With ωB97X-D3(BJ), we obtain for the transition state of the gas-phase oxidative addition TaHCp2 + HF → TaH2Cp2F (singlet path) a F···H separation in the bond undergoing cleavage of 1.10 Å, a Mayer bond order for the F-H bond being cleaved of 0.52, an interatomic distance R(Ta-F) of the incipient bond of 2.33 Å, a MBO of the forming Ta–F bond of 0.35, an interatomic distance R(Ta-H) of the incipient bond of 1.92 Å and a MBO of the forming Ta–H bond of 0.34. With ωB97X-D3(BJ), we obtain for the reactant complex of the gas-phase oxidative addition Rh(C2H4)(acac) + HF → RhH(C2H4)(acac)F (singlet; acac: acetylacetonate) a F–H separation for the bond that undergoes scission in the reaction of 0.95 Å, a bond order (Mayer) of the F–H bond broken on going from reactants to products of 0.88, a Rh–F distance (bond formed in the reaction) of 2.29 Å, a Mayer bond index of the Rh-F bond that the reaction creates of 0.24, a Rh–H distance (bond formed in the reaction) of 2.34 Å and a Mayer bond index of the Rh-H bond that the reaction creates of 0.00. Calculations on the oxidative addition (OA) saddle point of the gas-phase reaction Ru(CO)3 + HF → RuHF(CO)3 (singlet path) with ωB97X-D3(BJ) yield a F···H separation in the bond undergoing cleavage of 1.26 Å, a Mayer bond order for the F-H bond being cleaved of 0.38, an interatomic distance R(Ru-F) of the incipient bond of 2.13 Å, a MBO of the forming Ru–F bond of 0.32, an interatomic distance R(Ru-H) of the incipient bond of 1.65 Å and a MBO of the forming Ru–H bond of 0.58. Calculations on the transition state of the gas-phase oxidative addition Ru(cymene) + HF → RuH(cymene)F (triplet path; cymene: p-cymene) with ωB97X-D3(BJ) yield a F···H separation in the bond undergoing cleavage of 1.32 Å, a Mayer bond order for the F-H bond being cleaved of 0.32, an interatomic distance R(Ru-F) of the incipient bond of 2.15 Å, a MBO of the forming Ru–F bond of 0.39, an interatomic distance R(Ru-H) of the incipient bond of 1.63 Å and a MBO of the forming Ru–H bond of 0.60.